Mg2WPd9 (P4/mmm), Hg substituting for Mg, 1 in 8 by r2SCAN -> cell length a 3.909 Å, cell length c 11.93 Å, ⟨dNN⟩ (dopant site, 12-fold coordination) 2.837 Å, atomic volume change ΔΩ/Ω0 0.591 %
Ba2ZnBi2 (C2/c, #15), mercury atom occupying a zinc lattice site (Hg_Zn), 1 out of 6 by PBEsol -> calculated ε(lowest unoccupied) − ε(highest occupied) 0.000 eV
Y3Sc2SiTe5 (C2/m, #12) by HSE06 -> calculated bandgap 0.0 eV
Cs3K2AuAs2 (R-3m, #166), (11-20) facet, t_film = 14.9 Å by HSE06 -> calculated bandgap 0.7 eV
Zr4TaS10 (C2/m, #12), nanosheet, 2-layer slab by SCAN+rVV10 -> DOS within ~0.2 eV of EF 0.274 states/eV per atom
LaCoPdP2 (P4/nmm), (110) surface, 4.1 Å film by TM -> DOS within ~0.2 eV of EF 0.509 states/eV per atom
Sc4SiPS2, slab cut parallel to the (100) plane, t ≈ 10 Å, outermost Sc atoms replaced with Lu by SOGGA -> E_vac − EF 3.5 eV
ZrIrSi (Pnma, #62), (100) facet, t_film = 6.5 Å by HSE06 -> calculated bandgap 0.0 eV; vs measured: bulk ZrIrSi (C37 (Co2Si type), Pnma): band gap = 0 eV (a metal, no gap)